DFT results

crystal, symmetry, case, functional, remark, result
TaN, P-6m2, "WC-type, (0001)[1-100] shear, other stress components relaxed", PBEsol, -, Cauchy shear stress at 1.4% shear strain 3.56 GPa; Cauchy shear stress at 3.5% shear strain 8.84 GPa; Cauchy shear stress at 7% shear strain 17.2 GPa; Cauchy shear stress at 10.5% shear strain 24.2 GPa; Cauchy shear stress at 12.2% shear strain 26.7 GPa; Cauchy shear stress at 14% shear strain 28.3 GPa
AlN, P63mc, "periodically ordered alloy containing 1 Mg_Al per 8 Al lattice sites, hexagonal wurtzite, P3m1-symmetric Al7MgN8 cell with no net charge, shear deformation in the (10-10)[-12-10] system, otherwise stress-free", r2SCAN, -, Cauchy shear stress at 1.4% shear strain 0.67 GPa; Cauchy shear stress at 3.5% shear strain 2.66 GPa; Cauchy shear stress at 7% shear strain 6.22 GPa; Cauchy shear stress at 10.5% shear strain 9.52 GPa; Cauchy shear stress at 14% shear strain 12.2 GPa; Cauchy shear stress at 17.5% shear strain 14.1 GPa
Ge, Fd-3m, pure shear stress on the (110) plane in the [001] direction, PBEsol, -, Cauchy shear stress at 21% shear strain 9.89 GPa; Cauchy shear stress at 24.5% shear strain 10.4 GPa; Cauchy shear stress at 28% shear strain 10.2 GPa; Cauchy shear stress at 31.5% shear strain 8.80 GPa
Si, Fd-3m, pure shear stress on the (110) plane in the [001] direction, PBEsol, -, Cauchy shear stress at 21% shear strain 13.6 GPa; Cauchy shear stress at 24.5% shear strain 14.9 GPa; Cauchy shear stress at 28% shear strain 15.3 GPa; Cauchy shear stress at 29.8% shear strain 15.1 GPa; Cauchy shear stress at 31.5% shear strain 14.7 GPa
LiTaO3, R3c, "LiNbO3-type structure, in shear on (0001) along [-1100], other stresses relaxed", PBEsol, -, Cauchy shear stress at 1.4% shear strain 1.32 GPa; Cauchy shear stress at 3.5% shear strain 3.37 GPa; Cauchy shear stress at 7% shear strain 6.77 GPa; Cauchy shear stress at 10.5% shear strain 9.77 GPa; Cauchy shear stress at 14% shear strain 12.1 GPa; Cauchy shear stress at 15.8% shear strain 12.6 GPa
GaAs, F-43m, "in shear on (001) along [110], other stresses relaxed", PBEsol, -, Cauchy shear stress at 1.4% shear strain 0.78 GPa; Cauchy shear stress at 3.5% shear strain 1.91 GPa; Cauchy shear stress at 7% shear strain 3.76 GPa; Cauchy shear stress at 10.5% shear strain 5.48 GPa; Cauchy shear stress at 14% shear strain 6.96 GPa; Cauchy shear stress at 17.5% shear strain 8.18 GPa
SiO2, P3121, "α-quartz structure, in shear on (10-11) along [-12-10], other stresses relaxed", PBEsol, "the indices depend on the axes' setting, which may be turned 180° about c from the usual one", Cauchy shear stress at 21% shear strain 10.8 GPa; Cauchy shear stress at 24.5% shear strain 12.7 GPa; Cauchy shear stress at 28% shear strain 14.8 GPa; Cauchy shear stress at 31.5% shear strain 16.5 GPa; Cauchy shear stress at 33.2% shear strain 17.2 GPa; Cauchy shear stress at 35% shear strain 17.5 GPa
InP, F-43m, pure shear stress on the (111) plane in the [11-2] direction, r2SCAN, -, Cauchy shear stress at 1.4% shear strain 0.37 GPa; Cauchy shear stress at 3.5% shear strain 0.89 GPa; Cauchy shear stress at 7% shear strain 1.66 GPa; Cauchy shear stress at 10.5% shear strain 2.33 GPa; Cauchy shear stress at 14% shear strain 2.89 GPa; Cauchy shear stress at 17.5% shear strain 3.36 GPa
Rh, Fm-3m, pure shear stress on the (001) plane in the [100] direction, PBEsol, -, Cauchy shear stress at 15.8% shear strain 20.8 GPa; Cauchy shear stress at 17.5% shear strain 19.6 GPa
Ag, Fm-3m, pure shear stress on the (111) plane in the [11-2] direction, r2SCAN, "so low a stress is rough, and there may be a later peak", Cauchy shear stress at 1.4% shear strain 0.24 GPa; Cauchy shear stress at 3.5% shear strain 0.55 GPa; Cauchy shear stress at 7% shear strain 0.97 GPa; Cauchy shear stress at 10.5% shear strain 1.19 GPa; Cauchy shear stress at 12.2% shear strain 1.24 GPa; Cauchy shear stress at 14% shear strain 1.25 GPa
GaN, P63mc, "wurtzite phase, sheared on the (0001) plane in the [1-100] direction under 4 GPa constant confining pressure, remaining stresses relaxed, stress and strain measured from the hydrostatically compressed state", RPBE, -, Cauchy shear stress at 21% shear strain 15.3 GPa; Cauchy shear stress at 24.5% shear strain 16.8 GPa; Cauchy shear stress at 28% shear strain 17.9 GPa; Cauchy shear stress at 31.5% shear strain 18.6 GPa; Cauchy shear stress at 35% shear strain 18.6 GPa
TiSi2, Fddd, "C54 phase, b < a < c, (011)[01-1] shear, all other stress components relaxed", PBEsol, -, Cauchy shear stress at 1.4% shear strain 1.95 GPa; Cauchy shear stress at 3.5% shear strain 4.79 GPa; Cauchy shear stress at 7% shear strain 9.16 GPa; Cauchy shear stress at 10.5% shear strain 13.3 GPa; Cauchy shear stress at 14% shear strain 17.2 GPa; Cauchy shear stress at 17.5% shear strain 20.0 GPa
Mo, Im-3m, "under a constant hydrostatic tension of 2 GPa, in shear on (112) along [-1-11], other stresses relaxed, stress and strain counted from the hydrostatic state", RPBE, -, Cauchy shear stress at 1.4% shear strain 1.70 GPa; Cauchy shear stress at 3.5% shear strain 4.28 GPa; Cauchy shear stress at 7% shear strain 8.19 GPa; Cauchy shear stress at 10.5% shear strain 11.5 GPa; Cauchy shear stress at 14% shear strain 13.7 GPa; Cauchy shear stress at 17.5% shear strain 14.5 GPa